PBEsol ΔSCF on r2SCAN+rVV10 geometries run on α-cristobalite SiO2(101) with 4.9 single silanols per nm², Cl atom (in Cl2HOV; bonded to V; one of 2 alike) of the adsorbed product of the step O-VCl3* + H2O + H2O → O-VCl2(OH)* + HCl + H2O (earlier: VCl4 binds at O-H and loses Cl as HCl), coverage 0.61 per nm² (remark: not checked against measurements; the product may have lower forms) finished: Cl 2p3/2 core-electron binding energy shift (ΔCEBE) relative to Cl bound to H in an isolated HCl molecule = -2.87 eV
HISS run on C on Si's site near the interface of nitrided SiO2 on the polar faces of 4H-SiC, 0.7 Å into the 4H-SiC from interface 1, the Si face, (0001), of 4H-SiC against nitrided SiO2, at a site bonded to 3 C + 1 N (remark: one site in one model; shallow levels aren't counted) finished: stable charge state in the p-type limit (EF at the top of the 4H-SiC valence band) = 1 e, thermodynamically stable charge state with the Fermi level at the 4H-SiC CBM = -2 e
LDA on r2SCAN+rVV10 geometries run on short-circuited metal-insulator-metal stack (metal: Mo(110), insulator: wurtzite Al0.67Sc0.33N(0001)), 8 cation planes thick, ordered alloy with zigzag chains of the rarer cation, at -2% biaxial strain, bcc Mo strained to fit the film, abrupt single-domain model (remark: the same calculation in r2SCAN+rVV10 missed its lab check; the electrode is strained by up to 6.3%; includes any change in the interface's bonding) finished: Φn(P away from electrode) − Φn(P toward electrode) = -0.58 eV
rev-vdW-DF2 run on bare Ge(100), with buckled dimers (p(2×2)), band of the skeletal bend at N bonded to two C, Ge and Hf (mixed with the skeletal bend at Ge bonded to three Ge and N; rock of CH3 bonded to C; the highest in wavenumber of 3 such; one mode per cell) at the reacting site after the step Hf(NEtMe)4 → Hf(NEtMe)3* + NEtMe*, 1.3 nm² cell (remark: not checked against measurements; the product may have lower forms) finished: integrated IR absorption intensity per cell, polarised along the surface normal = 0.0 km/mol
TASK run on Al vacancy near the interface of a Si3N4 layer on the polar faces of Al0.25Ga0.75N, 3.2 Å into the Al0.25Ga0.75N from interface 1, the metal face, (0001), of Al0.25Ga0.75N against Si3N4, site bonded to 4 N (remark: one site in one model; shallow levels aren't counted; a nearby site is lower; a lower state of another sort isn't counted; the defect moves or rebonds away from this site; a broken-symmetry spin state) finished: q(EF = E_VBM), Al0.25Ga0.75N = 1 e, stable charge q at the Al0.25Ga0.75N conduction-band edge Fermi level position = -3 e
HSE06 on r2SCAN geometries run on amorphous indium-gallium oxide (1:5 In:Ga), O atom (bonded to 3 Ga; 3.98 Å from the defect) at interstitial H (charge -1; as a hydroxyl; nearest metals Ga at 2.2 Å, Ga at 2.3 Å, In at 2.7 Å, Ga at 3.3 Å and Ga at 3.6 Å) (remark: such values missed their lab check; a learned potential made the glass; the structure isn't a minimum in HSE06; it may ionize in a larger cell; metals trap two of the electrons, and in HSE06 such forms are almost never as stable as charge +1) finished: ¹⁷O quadrupole coupling constant (C_Q) = 5.40 MHz
r2SCAN + T-matrix and Boltzmann transport run on 3C-carborundum (space group F-43m, no. 216), Cr interstitial defect, charge state +1, 5 unpaired electrons, free-carrier scattering neglected, defect concentration 1 × 10²⁰ cm⁻³ (remark: this method missed its lab check on dopants that give free carriers; the defect's scattering is probably a little low; leaves out scattering by the defect's spin or reorientation; may not be converged in the phonon mesh) finished: lattice thermal conductivity κL at 200 K = 325 W m-1 K-1, lattice thermal conductivity κL at 400 K = 173 W m-1 K-1, lattice thermal conductivity κL at 600 K = 123 W m-1 K-1
PBEsol on r2SCAN geometries run on titanium (Ti) (space group P63/mmc, no. 194), zinc on a titanium site at an I2-type (0001) stacking fault (remark: not checked against measurements) finished: E_seg at the site nearest the fault plane, negative for binding = -0.173 eV
RPBE//rev-vdW-DF2 run on the reaction H2O2* → OOH* + H* on Ir(111) precovered with 2.9 CH2CHCH2 per nm², 1.03 nm² cell (remark: it binds differently on the clean surface) finished: ΔETS relative to the clean surface (gas-phase reference for both) = 0.52 eV
rev-vdW-DF2 run on atomic Cl adsorbed on Ru/Si-terminated CsCl-type RuSi(110) precovered with 6.2 P per nm², 0.97 nm² cell (remark: the surface itself rearranges) finished: net Bader charge of the adsorbate = -0.71 e, ΔΦ_ads = 0.17 eV, harmonic ν_max of the adsorbate = 292 cm⁻¹
rev-vdW-DF2//r2SCAN+rVV10 run on Ni(111) with a single adatom, reaction Ni* + 2 HCl(g) + TMEDA(g) → NiCl2(TMEDA)(g) + H2(g) (TMEDA = tetramethylethylenediamine) at the added Ni atom (originally bonded to 3 Ni), 1.30 nm² surface cell (remark: not checked against measurements) finished: net reaction energy per atom removed = -1.68 eV
ωB97M-V//r2SCAN+rVV10 run on otherwise H-covered diamond(110), reaction H(g) + CH3* → CH4(g) (abstraction by a radical) at a surface C atom, a neighbouring C bears H, 1.07 nm² cell (remark: not checked against measurements) finished: ΔE_ads before reaction (negative if bound) = 0.04 eV, overall reaction energy, from separated reactants to separated products = -1.68 eV, reaction energy from separated reactants to adsorbed products, before desorption = -1.85 eV, energy cost of desorbing the gaseous product from the surface = 0.17 eV
HSE run on Hf replacing Si near the interface of (100)-oriented orthorhombic Hf0.5Zr0.5O2 on amorphous SiO2, 2.1 Å into the amorphous SiO2 from interface 2, at a site bonded to 4 O, Fermi level at the VBM of orthorhombic Hf0.5Zr0.5O2, against hcp Hf and Si (remark: one site in one model; includes a wider rearrangement of the stack; its depth differs with its charge; a hybrid's energy for a metal is a doubtful reference; not checked against measurements) finished: formation energy (q = +2) = -4.33 eV
RPBE on rescaled r2SCAN geometries run on OsAl (space group Pm-3m, no. 221), free-standing (100) slab, 0.75 nm thick,, atomic layers: 5, termination: Al on both faces (remark: not checked against measurements) finished: E − E_bulk per atom (0 K, μ of excess atoms set to that of metallic Al) = 0.185 eV/atom, excess energy normalised by nominal surface area (T = 0 K, extra atoms referred to aluminum metal) = 0.81 J/m^2
transition-state theory on r2SCAN+rVV10 run on otherwise clean GaAs(001) c(4x4)α, reaction AsH2C(CH3)3(g) + Cl* → AsHC(CH3)3* + HCl(g) (exchange with a surface group; the molecule's H atom bonds to the surface group's Cl atom, and the rest of the molecule stays on the surface) at a surface Ga atom, adjacent As capped with H, central dimer of the block, 1.28 nm² supercell (remark: not checked against measurements; the barrier may be largely the molecule's release from another site) finished: log10 of the rate constant in s⁻¹ from the adsorbed state at 400 °C = 0.9, log10 of the rate constant in s⁻¹ from the adsorbed state at 550 °C = 3.2, log10 of the rate constant in s⁻¹ from the adsorbed state at 700 °C = 4.7
B3LYP-D4/C-PCM with no outer waters run on [Au(C3H3N2)2]− in water, linear, singlet, ligand bound by 2 ring N; ligand, in any protonation state: imidazole finished: zero-point vibrational energy (ZPVE) = 317.0 kJ/mol, CN of Au = 2
HSE06 (partly with r2SCAN force constants) + T-matrix and Boltzmann transport run on zinc telluride (ZnTe), B replacing Zn, charge state +1, free-carrier scattering neglected, defect concentration 1 × 10²⁰ cm⁻³ (remark: the same calculation in r2SCAN missed its lab check on dopants that give free carriers) finished: mean inverse phonon lifetime at 0.5 THz from the defect mass difference alone = 0.017 ns⁻¹, mean inverse phonon lifetime at 1 THz from the defect mass difference alone = 0.37 ns⁻¹, mean inverse phonon lifetime at 1.5 THz from the defect mass difference alone = 4.1 ns⁻¹, mean inverse phonon lifetime at 2 THz from the defect mass difference alone = 20 ns⁻¹
r²SCAN run on Mg substituting for Ni at the (011) twin boundary in MnP-type NiSi, one solute atom per 0.66 nm² (remark: not checked against measurements) finished: lowest segregation energy, referenced to a substitutional site in bulk NiSi (negative values favour segregation) = -0.84 eV
HSE06-D3(BJ)//r2SCAN+rVV10 run on amorphous InGaZnO4 with 6.9 OH per nm², reaction O-H* + Si2H6 → O-SiH3* + SiH4 (first ligand exchange), 1.16 nm² cell (remark: one patch of a glass that a learned potential made) finished: calculated pre-reaction bandgap of the thin slab with surface states included = 3.01 eV, position of the slab's highest filled level on the vacuum scale prior to the reaction step = -6.69 eV, lowest unoccupied eigenvalue of the slab prior to the step (E_vac = 0) = -3.68 eV, calculated energy gap of the thin slab including surface states at the reaction's saddle point = 1.59 eV, calculated E_gap (thin slab, incl. surface states, after reaction, any gas product removed) = 2.95 eV, vacuum-referenced highest occupied level of the reacted slab once any volatile product has desorbed = -6.72 eV
r²SCAN run on niobium(III) nitride (NbN) (space group P-6m2, no. 187), Cd replacing Nb, chemical-potential range limited by precipitation of the pure elements or by vacancies forming spontaneously, without other compounds as competing phases (remark: not checked against measurements; a structure wasn't relaxed in its final electronic state) finished: solution energy of Cd under Nb-rich conditions, relative to bulk Cd = 5.28 eV, solution energy of Cd under N-rich conditions, relative to bulk Cd = 2.63 eV
PBE0-D3(BJ) on r2SCAN+rVV10 geometries run on Al2SiO5 in non-crystalline form, reaction Al-O + HBr → Al-Br + H-O of one molecule with one Al-O bond, one representative bond, d(Al–O) = 1.81 Å, forming ∠Al–O–Al = 110° and 115°, attacked Al bound to 4 O, leaving O to 3 Al (remark: barely checked against measurements; a learned potential made the glass; other bonds change too; probably about 0.2 eV too low, to judge by coupled cluster on molecules; the search is unsure in glasses with a metal; the attacked bond doesn't fully break) finished: saddle-point energy (isolated molecule + pristine glass taken as zero) = 2.89 eV, activation barrier ΔE‡ referenced to the molecule's most stable precursor state at the bond = 1.20 eV
HISS run on amorphous indium gallium zinc oxide (In:Ga:Zn = 2:1:2 in atomic ratio) with interstitial hydrogen, 161-atom model no. 6, EF = E_CBM, chemical potential from ½H2 (remark: a learned potential made the glass; not checked against measurements) finished: E_form at the most stable site (q = -1, hydride only for q = -1) = 0.57 eV
HSE run on O interstitial near the amorphous HfO2/amorphous In2O3 interface, site 2.4 Å deep on the a-HfO2 side of interface 1, coordination 1 Hf + 2 O for q = +2, 2 Hf + 2 In for q = -2 (remark: one site in one model; its depth differs with its charge) finished: M_tot (spin) for charge state +2 = 0.00 μB, nearest-neighbour distance of the O atom (O–O), q = +2 = 1.420 Å, intrinsic atomic orbital charge, O atom, q = +2 = -0.01 e
HSE run on m-hafnium(IV) oxide, complex formed by Ti replacing Hf and Y replacing Hf, lowest formation energy configuration for each q (remark: the pair may not be bound; the supercell may bias an open shell's anisotropy; not checked against measurements) finished: linear strain dependence of the formation energy under in-plane biaxial tension on (001), defect charge -3, Fermi level pinned at the valence band edge = -282 meV/%, strain coefficient of the formation energy for uniaxial stress along [100], tension positive, charge state q = -3, EF = VBM = -191 meV/%
GGA-PBEsol run on wolfram (W) (space group Im-3m, no. 229), ordered alloy with Te substituting for 1 of 16 W atoms, W15Te (Pm-3m), neutral cell, [100] uniaxial tension with lateral and shear stresses relaxed (remark: not checked against measurements; earlier instabilities weren't tested) finished: ideal tensile strength σ_ideal at the first Cauchy stress maximum = 22.7 GPa, engineering strain corresponding to the ideal tensile strength = 13.8 %, relative change in theoretical tensile strength σth vs. the pure host = -23.7 %
r2SCAN ΔSCF run on amorphous mixed oxide of indium, gallium and zinc in the atomic proportions 10:1:1, hydroxyl's O at interstitial H (charge -1; with two electrons trapped on metals) (remark: a learned potential made the glass; most sites may ionize in a larger cell; some sites aren't minima in HSE06; most sites include a lasting rearrangement of the glass; most sites are probably less stable than at charge +1) finished: O 1s binding energy shift scatter (1σ, 30 sites) = 0.46 eV
RPBE//r2SCAN+rVV10 run on hydroxylated (110) face of rutile SnO2 with 4.7 terminal OH and 4.7 bridging OH per nm², reaction OH* + N2H4 → NHNH2* + H2O (surface group's replacement), 1.29 nm² surface cell (remark: not checked against measurements; other bonds change too; sensitive to the slab's thickness) finished: overall reaction energy, from separated reactants to separated products = -0.10 eV, energy cost of desorbing the gaseous product from the surface = -0.44 eV
RPBE//rev-vdW-DF2 run on the reaction SiH2Cl2* → SiH2Cl* + Cl* on Si-terminated NiSi2(111) precovered with 5.2 CH2CHCH2 per nm², 1.15 nm² cell (remark: the surface itself rearranges; the layer has a lower arrangement that the search missed; the layer rearranges into a higher form than its reference, and a lower one may exist; the search may have missed a lower arrangement of the layer; the barrier may be too low, as DFT didn't follow the whole path; the reactant is unbound in this method, so this means little) finished: forward activation barrier from the adsorbed reactant = 2.12 eV
r²SCAN run on niobium subnitride (Nb2N) (space group P-31m, no. 162), C hopping between interstitial positions, C on a N site with the N atom pushed out at rest, highest saddle for 3D diffusion, C coordinated by 4 Nb, host N displaced from lattice sites finished: closest C-Nb contact = 1.95 Å, d(C–V_N) with the vacancy at the nearest ideal N site = 1.53 Å, jump length λ of the carbon atom = 2.24 Å
r²SCAN run on bixbyite In2O3 (space group Ia-3), N on O's site, net spin 1 μB at charge +2 and 0 μB at charge +1 (remark: one charge is never the lowest (negative U); such barriers missed their lab check, and real ones can be far lower) finished: classical thermal barrier for electron capture from the 1D configuration-coordinate model, starting charge state +2 = 0.01 eV, Marcus electron-capture barrier, q = +2 = 0.01 eV
HSE06 on r2SCAN geometries run on amorphous gallium-zinc oxide (1:5 Ga:Zn), O atom (bonded to 4 Zn at 1.91 to 2.49 Å), no defects, quench #7 (remark: such values missed their lab check; a learned potential made the glass) finished: ¹⁷O quadrupole coupling constant (C_Q) = -4.48 MHz
r2SCAN ΔSCF run on 2H-moly disulfide, complex formed by Se replacing S and Se replacing S, 2H polytype, at the measured lattice, charge 0, atom: Mo with 4 S at 2.40 Å and 2 Se at 2.51 Å, 2.5 Å from the defect (remark: such values missed their lab check, which had only other elements) finished: change in molybdenum 3d binding energy from its perfect-crystal value = -0.15 eV, initial-state Mo 3d binding-energy shift with respect to the pristine crystal = -0.13 eV, ΔEB(Mo 3d) due to final-state effects (vs. the pristine host) = -0.02 eV